Computed values

We ran PBE on tetragonal PbTiO3 (P4mm) (+1.5% uniaxial strain along [001]) (remark: doubtful: it relaxed to a cell whose proportions differ from the given one's by over 8%) and found that its effective mass of electrons is 0.98 m₀.

We ran PBEsol on VZrO4 (Pmc2_1) (treated as non-magnetic) and found that its cell volume per atom is 17.1 Å³/atom.

We ran HSE06 on TiBi2ZnO6 (P4mm) and found that its calculated lowest direct bandgap is 3.309 eV.

When NbTa4C5 (P-6m2) (at the lattice parameters of Ta4NbN5) is calculated with PBEsol, the ⟨d_NN⟩ is 2.215 Å and the average C-site bond length (6 nearest neighbors) is 2.216 Å.

We ran LAK on In2BN3 (P3m1) and found that its direction-averaged hole mass m_h (harmonic mean) is 0.292 m₀.

When PtS2 (platinum disulfide) (Pa-3) is calculated with LDA, the DOS near E_F (about ±0.4 eV) is 0.641 states/eV per atom.

We ran MACE-MPA-0 (machine-learned potential) on AlZnScO4 (R3m) (-1% equibiaxial strain in (0001)) and found that its E_strain is 2.097 meV atom⁻¹ and its mean in-plane stress (negative in compression) is -3.065 GPa.

We ran PBEsol on TiNbSi4 (F222) and found that its cell volume per atom is 14.1 Å³/atom.